Within PET-MAD, on structures that it relaxed and DFT didn't, the (110) surface of B2 PdCu (Pm-3m) (remark: on (110), next to Pd) is found to have a ΔE‡(H2* dissociation, MLIP//MLIP) of 0.11 eV and a H2 dissociation TS energy from a machine-learning potential on structures it optimized of -0.17 eV.